Y-Nb co-doped m-ZrO2 (P21/c), 6.25 cat% Y and 6.25 cat% Nb, epitaxially strained to the (001) plane of the polar phase at +2% biaxial strain, in its own lowest-energy orientation, single Zr28Y2Nb2O64 SQS | r²SCAN+rVV10 | mean bond length around O: 2.138 Å